DFT results

Calculations on tetragonal Fe1 Hf4 Ir3 (No. 139) with r²SCAN yield a magnetic moment of 0.23 μB per atom. Calculations on tetragonal C1 Co1 Y1 (No. 131) with r²SCAN yield a magnetic moment of 0.00 μB per atom. Calculations on cubic CCTO (No. 204) with r²SCAN yield a magnetic moment of 0.00 μB per atom. With r2SCAN+rVV10, we obtain for rhombohedral In2 Mn1 S2 Se2 (No. 160) a magnetic moment of 0.00 μB per atom. With r2SCAN+U, we obtain for rhombohedral C2 Ni1 O6 Sr1 (No. 148) a magnetic moment of 0.00 μB per atom. With r2SCAN+U, we obtain for monoclinic Mg2 O9 V4 (No. 15) a magnetic moment of 0.40 μB per atom. With r²SCAN, we obtain for hexagonal Fe1 In1 La3 S7 (No. 173) a magnetic moment of 0.00 μB per atom. With r2SCAN+U, we obtain for orthorhombic Ca1 Fe4 O6 (No. 63) a magnetic moment of 0.00 μB per atom. With r²SCAN, we obtain for monoclinic Ni5 O6 (No. 12) a magnetic moment of 0.00 μB per atom. With r²SCAN, we obtain for CuAl2-type iron digermanide a magnetic moment of 0.00 μB per atom. With r2SCAN+U+rVV10, we obtain for monoclinic Cl6 Mg2 V1 (No. 12) a magnetic moment of 0.00 μB per atom. When Mn1 Pd2 Sn1 (Fm-3m) is measured, the saturation moment per atom is 1.06 μB (L2_1). Calculations on cubic Mn1 Pd2 Sn1 (No. 225) with r²SCAN yield a magnetic moment of 1.09 μB per atom. Calculations on tetragonal ytterbium dicarbide with r²SCAN yield a magnetic moment of 0.08 μB per atom. Calculations on TiBrCl (Pmn21) with r2SCAN+U+rVV10 yield a magnetic moment of 0.00 μB per atom. With r²SCAN, we obtain for tetragonal Al2 Co1 Mn1 (No. 123) a magnetic moment of 0.64 μB per atom. With r²SCAN, we obtain for triclinic copper(II) hexafluorozirconate (No. 2) a magnetic moment of 0.00 μB per atom.